Computed values

r²SCAN predicts that γ-sodium tetraborate in No. 2 has an E_form of -2.53 eV per atom. In the lab, Na2B4O7 (phase not stated) shows a formation enthalpy of -777.7 kcal/mol (298 K).
r²SCAN predicts that a disordered solid solution of V1.5Ta0.5O5 in No. 15 has an E_form of -2.58 eV per atom.
r²SCAN gives a disordered solid solution of Al3FeC3 in No. 166 an E_form of 0.05 eV per atom.
r²SCAN predicts that a disordered solid solution of Ru0.367Al0.633As in No. 216 has an E_form of -0.21 eV per atom.
r²SCAN+rVV10 predicts that a disordered solid solution of Bi4Ge0.7Sn0.3Te7 in No. 164 has an E_form of -0.24 eV per atom.
r²SCAN+rVV10 gives a disordered solid solution of In0.111Bi1.889Se3 in No. 166 an E_form of -0.45 eV per atom.
r²SCAN+U gives Ba2CrNbO6 in No. 194 an E_form of -3.10 eV per atom.
r²SCAN predicts that YZr3N4 in No. 65 has an E_form of -1.94 eV per atom.